Relaxed structures from a DFT study of Ge on Cd's site in CdTe (F-43m)

They can include metastable forms and reference structures, such as a clean host or a free molecule. Learned potentials proposed many of the starting structures, and made any amorphous part.

A periodic cell (Cd107GeTe108), relaxed in HSE06:
216
Lattice="0 0 19.6721 0 19.6724 0 -19.6724 0 0" pbc="T T T"
Cd -6.558 -0.001 0.001
Cd 0 -0.001 -0.001
Cd -16.393 3.279 -0.001
Cd -9.836 3.279 0.001
Cd -3.28 3.279 0
Cd -13.114 6.559 0.001
Cd -6.557 6.559 0
Cd 0 6.558 0
Cd -16.392 9.837 0
Cd -9.836 9.837 0
Cd -3.28 9.836 0
Cd -13.114 13.115 -0.001
Cd -6.558 13.115 0
Cd 0 13.114 0.001
Cd -16.393 16.394 -0.002
Cd -9.836 16.393 0
Cd -3.28 16.393 0.001
Te -18.032 1.639 1.638
Te -11.472 1.636 1.635
Te -4.919 1.639 1.639
Te -14.753 4.919 1.638
Te -8.198 4.92 1.638
Te -1.639 4.918 1.639
Te -18.032 8.198 1.638
Te -11.475 8.198 1.64
Te -4.918 8.197 1.639
Te -14.752 11.475 1.64
Te -8.196 11.475 1.64
Te -1.641 11.477 1.638
Te -18.03 14.751 1.635
Te -11.475 14.753 1.639
Te -4.919 14.753 1.64
Te -14.752 18.031 1.637
Te -8.196 18.031 1.64
Te -1.64 18.032 1.639
Cd -16.392 -0.002 3.274
Cd -9.835 -0.001 3.278
Cd -3.279 0 3.277
Cd -13.107 3.28 3.27
Cd -6.562 3.278 3.274
Cd 0.001 3.279 3.276
Cd -16.393 6.559 3.277
Cd -9.836 6.559 3.278
Cd -3.279 6.558 3.277
Cd -13.115 9.836 3.279
Cd -6.557 9.836 3.279
Cd 0.001 9.841 3.274
Cd -16.392 13.115 3.277
Cd -9.836 13.115 3.278
Cd -3.28 13.115 3.279
Cd -13.114 16.393 3.277
Cd -6.557 16.394 3.279
Cd -0.001 16.386 3.271
Te -14.74 1.634 4.904
Te -8.197 1.639 4.917
Te -1.638 1.639 4.916
Te -18.032 4.918 4.916
Te -11.474 4.919 4.917
Te -4.926 4.92 4.911
Te -14.754 8.197 4.918
Te -8.197 8.197 4.918
Te -1.641 8.204 4.911
Te -18.032 11.477 4.917
Te -11.475 11.475 4.917
Te -4.918 11.476 4.918
Te -14.752 14.752 4.916
Te -8.196 14.753 4.917
Te -1.64 14.753 4.917
Te -18.027 18.019 4.905
Te -11.473 18.031 4.916
Te -4.918 18.033 4.919
Cd -16.373 3.28 6.536
Cd -3.291 3.276 6.545
Cd -19.669 6.57 6.545
Cd -0.001 19.653 6.537
Cd -6.559 0 6.557
Cd -9.836 3.279 6.556
Cd -13.114 6.558 6.557
Cd -6.559 6.558 6.557
Cd -16.393 9.838 6.556
Cd -9.836 9.837 6.556
Cd -3.279 9.838 6.557
Cd -13.114 13.114 6.556
Cd -6.557 13.115 6.556
Cd 0 13.115 6.556
Cd -16.391 16.39 6.555
Cd -9.835 16.393 6.556
Cd -3.279 16.393 6.557
Cd -13.111 19.67 6.555
Te -17.997 1.605 8.151
Te -11.475 1.639 8.196
Te -4.919 1.639 8.197
Te -14.753 4.918 8.196
Te -8.197 4.918 8.197
Te -1.662 4.942 8.173
Te -18.032 8.199 8.197
Te -11.474 8.198 8.196
Te -4.925 8.204 8.195
Te -14.753 11.477 8.196
Te -8.198 11.477 8.195
Te -1.639 11.476 8.197
Te -18.033 14.754 8.197
Te -11.472 14.751 8.195
Te -4.919 14.753 8.196
Te -14.743 18.021 8.192
Te -8.197 18.032 8.196
Te -1.639 18.033 8.197
Cd -9.836 -0.001 9.836
Ge -19.665 3.27 9.844
Cd -13.113 3.279 9.836
Cd -6.56 3.279 9.836
Cd -16.374 6.578 9.835
Cd -9.836 6.559 9.836
Cd -3.291 6.57 9.839
Cd -13.107 9.844 9.835
Cd -6.562 9.841 9.837
Cd 0.001 9.839 9.836
Cd -16.393 13.116 9.836
Cd -9.836 13.114 9.836
Cd -3.28 13.115 9.836
Cd -13.108 16.387 9.837
Cd -6.566 16.386 9.835
Cd 0 16.393 9.836
Cd -16.38 19.659 9.832
Cd -3.299 19.653 9.836
Te -14.757 1.641 11.474
Te -8.198 1.639 11.476
Te -1.686 1.603 11.513
Te -11.475 4.918 11.476
Te -4.919 4.917 11.476
Te -17.999 4.963 11.509
Te -14.74 8.211 11.481
Te -8.198 8.198 11.476
Te -1.639 8.199 11.476
Te -18.032 11.477 11.476
Te -11.472 11.479 11.478
Te -4.919 11.476 11.476
Te -14.754 14.755 11.476
Te -8.201 14.751 11.479
Te -1.639 14.754 11.476
Te -18.035 18.036 11.474
Te -11.476 18.033 11.476
Te -4.932 18.019 11.481
Cd -13.117 0.002 13.113
Cd -16.381 3.283 13.128
Cd -9.837 3.279 13.116
Cd -3.3 3.279 13.136
Cd -13.111 6.559 13.117
Cd -6.559 6.558 13.115
Cd -0.001 6.578 13.135
Cd -16.392 9.841 13.116
Cd -9.836 9.837 13.116
Cd -3.28 9.838 13.115
Cd -13.115 13.117 13.116
Cd -6.559 13.114 13.116
Cd 0 13.116 13.116
Cd -16.395 16.396 13.113
Cd -9.838 16.394 13.116
Cd -3.281 16.39 13.117
Cd -6.562 19.67 13.117
Cd -0.005 19.658 13.129
Te -18.035 1.641 14.751
Te -11.476 1.639 14.754
Te -4.933 1.634 14.769
Te -14.743 4.922 14.765
Te -8.197 4.919 14.755
Te -1.64 4.918 14.755
Te -18.027 8.21 14.768
Te -11.473 8.199 14.757
Te -4.918 8.196 14.754
Te -14.752 11.478 14.756
Te -8.196 11.475 14.756
Te -1.64 11.476 14.755
Te -18.032 14.755 14.754
Te -11.476 14.755 14.756
Te -4.92 14.752 14.757
Te -14.755 18.035 14.753
Te -8.199 18.031 14.756
Te -1.644 18.021 14.766
Cd -16.395 0.002 16.392
Cd -9.838 -0.001 16.393
Cd -13.109 3.278 16.4
Cd -6.566 3.28 16.402
Cd 0 3.279 16.395
Cd -16.391 6.559 16.397
Cd -9.835 6.559 16.394
Cd -3.279 6.558 16.395
Cd -13.114 9.837 16.394
Cd -6.557 9.836 16.393
Cd -0.001 9.844 16.401
Cd -16.393 13.117 16.393
Cd -9.836 13.115 16.394
Cd -3.28 13.114 16.395
Cd -13.116 16.395 16.392
Cd -6.559 16.393 16.394
Cd 0.001 16.387 16.4
Cd -3.281 19.67 16.397
Te -14.754 1.639 18.033
Te -8.201 1.636 18.037
Te -1.639 1.639 18.033
Te -18.033 4.918 18.033
Te -11.472 4.92 18.036
Te -4.919 4.919 18.034
Te -14.752 8.199 18.035
Te -8.196 8.198 18.034
Te -1.64 8.198 18.034
Te -18.03 11.479 18.036
Te -11.475 11.476 18.034
Te -4.919 11.475 18.034
Te -14.753 14.755 18.032
Te -8.197 14.753 18.034
Te -1.641 14.75 18.037
Te -18.032 18.033 18.033
Te -11.476 18.031 18.032
Te -4.92 18.03 18.035
Cd -13.115 -0.001 19.67
